β-Si3N4(0001) surface with 6.0 OH and 6.0 NH groups per nm², N atom (in C12H33N4Zr; bonded to H, 2 C and Zr; donating an H bond to O) of reacted Zr(NEtMe)4 (turned into C12H33N4Zr (with H from the slab, on O)), adsorbed at an areal density of 0.67/nm² by HSE06 ΔSCF on r²SCAN+rVV10 geometries (remark: not checked against measurements; the surface is metastable, as it has a lower form; other products may be lower) → N 1s binding energy shift relative to N bonded to 2 C and Zr in gas-phase TEMAZ 2.88 eV
Al2O3 layer on the (0001) surface of Al0.25Ga0.75N, N atom (bonded to 3 Al at 1.81 to 1.82 Å; 0.0 Å from the defect's centre; 1.3 Å into the Al0.25Ga0.75N from the interface at the N face (000-1) of Al0.25Ga0.75N) at an N dangling bond (backed by three Al) (charge -1; 1.3 Å into the Al0.25Ga0.75N from the interface at the N face (000-1) of Al0.25Ga0.75N) in a stack by PBEsol ΔSCF on HSE06 geometries (remark: atoms' shifts narrowly missed their lab check; one small model of the interface; the glass has partly ordered) → N 1s XPS peak shift towards higher binding energy from the mean peak position inside defect-free Al0.25Ga0.75N -2.02 eV, ΔE_init(N 1s) relative to the mean binding energy inside defect-free Al0.25Ga0.75N -2.35 eV, screening part of ΔBE(N 1s) vs. avg. BE inside defect-free Al0.25Ga0.75N 0.33 eV
bixbyite In2O3 (Ia-3), N on O's site next to Ti on In's site, charge +2, on the In site with 6 O at 2.13 to 2.23 Å, atom: N with 1 O at 1.51 Å, 1 Ti at 1.93 Å and 2 In at 2.36 Å, part of the defect by r²SCAN ΔSCF (remark: such values missed their lab check) → ΔEB(N 1s) relative to N_O (q = -1) 3.64 eV, N 1s initial-state CLS vs. N_O (q = -1) 3.30 eV, N 1s XPS shift due to final-state effects (referenced to nitrogen substituting for oxygen in the -1 charge state) 0.34 eV
pristine Mo(110), N atom (bonded to C and Ta, and to Mo of the surface) of intact adsorbed Ta(NtBu)(NEt2)3, adsorbed at an areal density of 0.65/nm² by RPBE ΔSCF on r²SCAN+rVV10 geometries (remark: not checked against measurements) → core-level N 1s binding-energy shift (relative to N bonded to C and Ta in gaseous Ta(NtBu)(NEt2)3, after adding the adsorbate-free surface's work function) -0.08 eV
SiO2/Si3N4, N atom (bonded to 2 Si at 1.62 to 1.65 Å with an angle of 135°; 3.4 Å from the defect's centre; 2.6 Å into the amorphous Si3N4 from the interface) at a Si dangling bond (backed by two N and one O) with As in place of the Si (charge -1; spin moment 1 μB; 0.1 Å into the amorphous Si3N4 from the interface) in a stack by PBEsol ΔSCF on HSE06 geometries (remark: atoms' shifts narrowly missed their lab check; one small model of the interface; the mean of any spin-split line) → N 1s chemical shift from the average binding energy in the bulk-like region of the amorphous Si3N4 in the absence of the defect -2.18 eV
bare amorphous InGaZnO4 substrate, N atom (bonded to 2 C and Hf, and to Zn of the surface) of intact adsorbed HfCp(NMe2)3, adsorbed at an areal density of 0.86/nm² by r²SCAN ΔSCF on r²SCAN+rVV10 geometries (remark: not checked against measurements; one small patch, and a learned potential made the glass) → N 1s CLS referenced to N bonded to 2 C and Hf in free CpHf(NMe2)3, average of 3 like atoms 1.41 eV, ground-state (initial-state) contribution to the N 1s binding-energy shift relative to N bonded to 2 C and Hf in gaseous HfCp(NMe2)3, averaged over 3 such atoms 2.52 eV, core-hole screening contribution to the nitrogen 1s shift relative to N bonded to 2 C and Hf in gaseous HfCp(NMe2)3, mean of 3 such atoms -1.11 eV
Si3N4/GaN structure with polar interfaces, N atom (bonded to 1 N at 1.64 Å, 2 Si at 1.78 to 1.82 Å and 1 Ga at 2.06 Å; 2.7 Å from the defect's centre; 1.3 Å into the amorphous Si3N4 from the interface at the Ga face (0001) of GaN) at an N dangling bond (backed by two Si and one Ga) (charge +1; 1.3 Å into the amorphous Si3N4 from the interface at the Ga face (0001) of GaN) in a stack by PBEsol ΔSCF on HSE06 geometries (remark: atoms' shifts narrowly missed their lab check; one small model of the interface; includes a wider rearrangement of the stack; includes this model's interface dipole) → N 1s XPS peak shift towards higher binding energy from the mean peak position inside defect-free GaN 1.85 eV, ΔE_init(N 1s) relative to the mean binding energy inside defect-free GaN 1.61 eV, screening part of ΔBE(N 1s) vs. avg. BE inside defect-free GaN 0.24 eV
bare Si(100), with buckled dimers (p(2×2)), N atom (bonded to 2 C and Zr, and to Si of the surface; one of 2 alike) of intact adsorbed ZrCp(NMe2)3, coverage 0.85 per nm² by r²SCAN ΔSCF on r²SCAN+rVV10 geometries (remark: not checked against measurements; partly dissociated, with a bond stretched by over 18%) → N 1s chemical shift relative to N bonded to 2 C and Zr in gaseous cyclopentadienyltris(dimethylamido)zirconium, averaged over 3 such atoms 1.55 eV, initial-state part of the N 1s shift (relative to N bonded to 2 C and Zr in gaseous ZrCp(NMe2)3, a mean over 3 such atoms) 3.18 eV, final-state (screening) part of the N 1s shift (relative to N bonded to 2 C and Zr in gaseous ZrCp(NMe2)3, a mean over 3 such atoms) -1.63 eV
HfO2(001) (monoclinic, clean surface), N atom (bonded to 2 C and Si, and to Hf of the surface) of intact adsorbed SiMe2(NMe2)2, adsorbed at an areal density of 0.95/nm² by HSE06 ΔSCF on r²SCAN+rVV10 geometries (remark: not checked against measurements; the surface is metastable, as it has a lower form; a bond of the surface opens) → N 1s BE shift referenced to N attached to 2 C and one Si in BDMADMS vapor 1.42 eV
surface-hydroxylated m-ZrO2(-111) (4.5 OH_br/nm²), N atom (in C10H31N5Ta; bonded to 2 C and Ta; one of 4 alike) of reacted Ta(NMe2)5 (turned into C10H31N5Ta (with H from the slab, on O)), adsorbed at an areal density of 0.75/nm² by PBEsol ΔSCF on r²SCAN+rVV10 geometries (remark: not checked against measurements; other products may be lower) → core-level N 1s binding-energy shift relative to N bonded to 2 C and Ta in gaseous Ta(NMe2)5, a mean over 5 such atoms -0.40 eV
F-covered α-cristobalite SiO2(101) (F coverage = 4.9 nm⁻²), N atom (bonded to 2 C and Hf, and to Si of the surface) of intact adsorbed Hf(NEtMe)4, adsorbed at an areal density of 0.61/nm² by HSE06 ΔSCF on r²SCAN+rVV10 geometries (remark: not checked against measurements) → N 1s BE shift with respect to N attached to 2 C and one Hf in gas-phase tetrakis(ethylmethylamino)hafnium 2.30 eV
Si3N4/Al0.25Ga0.75N structure with polar interfaces, N atom (bonded to 1 H at 1.01 Å, 1 Al at 1.91 Å and 2 Ga at 1.96 to 1.97 Å; bonded to the added H; 6.1 Å into the Al0.25Ga0.75N from the interface at the N face (000-1) of Al0.25Ga0.75N) at interstitial H (charge +1; 5.1 Å into the Al0.25Ga0.75N from the interface at the N face (000-1) of Al0.25Ga0.75N) in a stack by PBEsol ΔSCF on HSE06 geometries (remark: atoms' shifts narrowly missed their lab check; one small model of the interface) → ΔEB(N 1s) relative to the same atom in the defect-free system 1.24 eV, ΔEB^initial(N 1s) vs. the same atom without the defect 0.94 eV, N 1s chemical shift due to final-state effects, relative to the same atom in the defect-free system 0.30 eV